Calculated properties

r2SCAN run on intermetallic ScMnRu [Imma] finished: interband ε2 (0.5 eV) = 73, interband ε2 (0.75 eV) = 49, interband ε2 (1 eV) = 37, interband ε2 (1.25 eV) = 34, interband ε2 (1.5 eV) = 32, interband ε2 (2 eV) = 24